Computed values

* a-InGaZnO$_{4}$ obtained at a quenching rate of 270 K ps⁻¹, 13 non-hydroxyl O atoms (those within 4 Å of the defect) at interstitial H (charge +1; as a hydroxyl; nearest metals Ga at 2.3 Å, Ga at 2.5 Å, In at 3.2 Å, Ga at 3.4 Å and In at 3.5 Å): r²SCAN (remark: not checked against measurements; a learned potential made the glass; includes a lasting rearrangement of the glass; without the cell's charged background, about 0.2 eV higher per unit of positive charge) mean initial-state O 1s core-level shift (CLS) in binding energy vs. the same atoms without the defect 0.06 eV